La₂MnCo₃As₄ (lanthanum manganese cobalt arsenide) in P4̄m2
functional: r²SCAN
volume: 17.6 Å³/atom

Co4Ni15Ga in P4/mmm
functional: r²SCAN
volume: 10.7 Å³/atom

Mg2Cr3O8 in P63mc
functional: r2SCAN+U
volume: 10.4 Å³/atom

Ca₂Co₂RhIr₂B₄ in Fmmm
functional: r²SCAN
volume: 12.8 Å³/atom

Cs₂PaTe₃O₁₂ in R3̄m
functional: r²SCAN
volume: 16.7 Å³/atom

Cs₂B₁₂Br₁₂ in R3̄
functional: r2SCAN+rVV10
volume: 23.8 Å³/atom

La3Bi2Se in P-3m1
functional: r2SCAN+rVV10
volume: 33.5 Å³/atom

CuMnTe₄ (copper manganese telluride) in P2₁/c
functional: r2SCAN+rVV10
volume: 25.4 Å³/atom

Nb-Cr-Mn compound Nb₅CrMn₄ in P4/mmm
functional: r²SCAN
volume: 14.3 Å³/atom

Na2Cu(AsO4)(CO3) in P21/m
functional: r²SCAN
volume: 12.8 Å³/atom

Tl₃Cr₂NpSe₆ (thallium chromium neptunium selenide) in C2/m
functional: r2SCAN+rVV10
volume: 25.1 Å³/atom

ScCo₅P₂ (scandium cobalt phosphide) in Immm
functional: r²SCAN
volume: 11.9 Å³/atom